Computed values

PBE gives the (110) surface of Ir-Pt compound IrPt3 (P4/mmm) (4.0 Å film) a ⟨dNN⟩ of 2.646 Å, a film thickness (nucleus to nucleus) of 1.934 Å and a min. internuclear distance of 2.559 Å.
PBE predicts that the (010) surface of Y2ScNbO7 (Cm) (4.8 Å film) has a ⟨dNN⟩ of 1.950 Å, a film thickness (nucleus to nucleus) of 3.389 Å and a min. internuclear distance of 1.813 Å.
PBEsol gives the (100) surface of HfO2 (hafnium oxide) (Pca21) (10.4 Å film) a ⟨dNN⟩ of 2.002 Å, a film thickness (nucleus to nucleus) of 10.13 Å and a min. internuclear distance of 1.960 Å.
rev-vdW-DF2 gives a two-dimensional crystal of Bi1 Ge1 Sb1 Te4 (R3m) (2 layers) a ⟨dNN⟩ of 3.007 Å, a thickness between the outermost atoms of 25.12 Å and an average spacing between adjacent layers of 13.95 Å.
PBE gives the (111) surface of Pd-Al compound PdAl2 (Fm-3m) (6.9 Å film) a ⟨dNN⟩ of 2.512 Å, a film thickness (nucleus to nucleus) of 4.563 Å and a min. internuclear distance of 2.496 Å.
PBEsol gives the (110) surface of MgO (Fm-3m) (6.0 Å film) a ⟨dNN⟩ of 2.000 Å, a film thickness (nucleus to nucleus) of 4.383 Å and a min. internuclear distance of 1.993 Å.
PBEsol predicts that the (11-20) surface of 15R-ZnS (R3m) (5.7 Å film) has a ⟨dNN⟩ of 2.262 Å, a film thickness (nucleus to nucleus) of 4.071 Å and a min. internuclear distance of 2.233 Å.
PBE predicts that the (11-20) surface of C1 Hf1 N1 Zr1 (R3m) (6.5 Å film) has a ⟨dNN⟩ of 2.145 Å, a film thickness (nucleus to nucleus) of 4.837 Å and a min. internuclear distance of 2.110 Å.
PBE+D3(BJ) predicts that a two-dimensional crystal of TaWSe4 (tantalum tungsten selenide) (Cm) (1 layer) has a ⟨dNN⟩ of 2.557 Å, a thickness between the outermost atoms of 3.409 Å, a length of lattice vector a of 3.369 Å and a unit-cell edge length b of 5.841 Å.
PBE+D3(BJ) gives a two-dimensional crystal of WS2 (tungsten sulfide) (P63/mmc) (4 layers) a ⟨dNN⟩ of 2.408 Å, a thickness between the outermost atoms of 21.41 Å and an average spacing between adjacent layers of 6.085 Å.
LDA gives the (001) surface of PtPdSe2S2 (P21/c) (8.4 Å film) a ⟨dNN⟩ of 2.263 Å, a film thickness (nucleus to nucleus) of 7.685 Å and a min. internuclear distance of 2.093 Å.
PBE predicts that the (10-10) surface of NiAs-type PtPb (15.2 Å film) has a ⟨dNN⟩ of 2.809 Å, a film thickness (nucleus to nucleus) of 13.77 Å and a min. internuclear distance of 2.736 Å.
PBEsol predicts that the (11-20) surface of PdCoO2 delafossite (4.2 Å film) has a ⟨dNN⟩ of 1.858 Å, a film thickness (nucleus to nucleus) of 2.758 Å and a min. internuclear distance of 1.813 Å.
LDA predicts that the (001) surface of LiAg2 (P2/m) (13.5 Å film) has a ⟨dNN⟩ of 2.730 Å, a film thickness (nucleus to nucleus) of 12.44 Å and a min. internuclear distance of 2.702 Å.
PBEsol gives the (101) surface of rutile GeO2 (4.8 Å film) a ⟨dNN⟩ of 1.790 Å, a film thickness (nucleus to nucleus) of 4.229 Å and a min. internuclear distance of 1.765 Å.
PBEsol gives the (11-20) surface of CuTaO3 (copper tantalum oxide) (R-3c) (5.2 Å film) a ⟨dNN⟩ of 1.875 Å, a film thickness (nucleus to nucleus) of 4.761 Å and a min. internuclear distance of 1.798 Å.
PBE gives the (010) surface of Ge1 Ni1 Pt1 Si1 (P21/m) (3.6 Å film) a ⟨dNN⟩ of 2.296 Å, a film thickness (nucleus to nucleus) of 3.199 Å and a min. internuclear distance of 2.215 Å.
r²SCAN predicts that the (0001) surface of hcp Cu (22.7 Å film) has a ⟨dNN⟩ of 2.528 Å, a film thickness (nucleus to nucleus) of 20.66 Å and a min. internuclear distance of 2.520 Å.
PBEsol predicts that the (001) surface of Ge1 N2 O1 Si1 (P21) (4.8 Å film) has a ⟨dNN⟩ of 1.704 Å, a film thickness (nucleus to nucleus) of 2.913 Å and a min. internuclear distance of 1.681 Å.
PBE predicts that the (110) surface of L10 PtZn (P4/mmm) (8.1 Å film) has a ⟨dNN⟩ of 2.660 Å, a film thickness (nucleus to nucleus) of 6.288 Å and a min. internuclear distance of 2.627 Å.
r²SCAN predicts that the (100) surface of MnSeO3 (Pnma) (9.0 Å film) (remark: not the ground state) has a ⟨dNN⟩ of 1.806 Å, a film thickness (nucleus to nucleus) of 8.002 Å and a min. internuclear distance of 1.714 Å.
r2SCAN+D3(BJ) gives a sheet of InGaSSe (R3m) (2 layers) a ⟨dNN⟩ of 2.491 Å, a thickness between the outermost atoms of 13.09 Å and an average spacing between adjacent layers of 8.126 Å.
PBE predicts that the (100) surface of VCo2NiSi2 (Pmn21) (5.4 Å film) has a ⟨dNN⟩ of 2.284 Å, a film thickness (nucleus to nucleus) of 4.080 Å and a min. internuclear distance of 2.215 Å.
PBE gives the (100) surface of ordered InP0.6As0.4 (Imm2) (6.4 Å film) a ⟨dNN⟩ of 2.579 Å, a film thickness (nucleus to nucleus) of 4.898 Å and a min. internuclear distance of 2.540 Å.
PBE gives the (010) surface of ordered CaSn0.5Ge0.5 (Amm2) (9.4 Å film) a ⟨dNN⟩ of 2.922 Å, a film thickness (nucleus to nucleus) of 7.318 Å and a min. internuclear distance of 2.696 Å.
PBE gives the (10-10) surface of HfTa2C3 (hafnium tantalum carbide) (P-3m1) (11.1 Å film) a ⟨dNN⟩ of 2.126 Å, a film thickness (nucleus to nucleus) of 9.872 Å and a min. internuclear distance of 1.998 Å.
PBEsol gives the (100) surface of Rb2PdAgF6 (I4/mmm) (9.2 Å film) a ⟨dNN⟩ of 2.185 Å, a film thickness (nucleus to nucleus) of 8.679 Å and a min. internuclear distance of 1.941 Å.
PBE predicts that the (010) surface of Na2LaLuS4 (sodium lanthanum lutetium sulfide) (C2/m) (10.1 Å film) has a ⟨dNN⟩ of 2.716 Å, a film thickness (nucleus to nucleus) of 8.351 Å and a min. internuclear distance of 2.535 Å.
PBE predicts that the (010) surface of CdHgZnS3 (cadmium mercury zinc sulfide) (Cm) (4.1 Å film) has a ⟨dNN⟩ of 2.351 Å, a film thickness (nucleus to nucleus) of 2.420 Å and a min. internuclear distance of 2.268 Å.
PBEsol predicts that the (100) surface of ordered NiGe0.5Si0.5 (Pmn21) (5.0 Å film) has a ⟨dNN⟩ of 2.269 Å, a film thickness (nucleus to nucleus) of 3.348 Å and a min. internuclear distance of 2.229 Å.
PBE predicts that the (010) surface of orthorhombic ZnSb (Pbca) (7.8 Å film) has a ⟨dNN⟩ of 2.659 Å, a film thickness (nucleus to nucleus) of 5.884 Å and a min. internuclear distance of 2.605 Å.
rev-vdW-DF2 gives a two-dimensional crystal of PbO (lead oxide) (Pmn21) (4 layers) a ⟨dNN⟩ of 2.248 Å, a thickness between the outermost atoms of 21.07 Å and an average spacing between adjacent layers of 6.096 Å.